Simulation summary

Formula  Space group  System  Functional  Remark  Magnetic moment per atom [μB/atom]  experimental value
NiCrO4  Cmcm  +1% uniaxial strain along [100], other dimensions held  GGA-PBEsol  -  0.33  -
monoclinic Nb2TiCrN4  P2/m, #10  -  HSEsol  -  0.00  -
MnCo2Ni  Pmma  +2% uniaxial strain along [010]  GGA-PBE  -  1.36  -
YbReMnSb2  P3m1  +0.75% uniaxial strain along [0001]  GGA-PBE  4f moments left out  0.46  -
V3PdCd8  P4/mmm  -  GGA-PBE  not the ground state  0.72  -
cubic La2MnFeO6  Fm-3m, #225  -  GGA-PBEsol  -  0.70  -
orthorhombic GdNi  Cmcm, #63  ε_[001] = -2.4%, uniaxial  GGA-PBE  -  3.62  unstrained GdNi (Cmcm): saturation moment per atom 3.7 μB (bulk magnetization)
cubic VGe3  Pm-3n, #223  -  r2SCAN meta-GGA  -  0.49  -